silicon (Si), silver substitutional next to a hydrogen interstitial, charge -1, spin 1/2, about Cs symmetry, nucleus: Si with 4 Si at 2.35 to 2.36 Å, 3.8 Å from the atom with the most spin, mean of 2 alike, the higher in axial coupling's size of 2 such
functional: PBEsol on HSE06 geometries
remark: not fully relaxed
site spin magnetisation (Voronoi-cell integration): 0.017 electrons

4H-silicon carbide, phosphorus incorporated on the silicon sublattice next to a carbon vacancy, 4H polytype, charge +2, spin 1/2, on the quasi-cubic site of C and the quasi-cubic site of Si, about C3v symmetry, nucleus: Si with 3 C at 1.85 to 1.86 Å, 3.25 Å from the atom with the most spin, mean of 3 alike
functional: PBEsol on HSE06 geometries
site spin magnetisation (Voronoi-cell integration): 0.074 electrons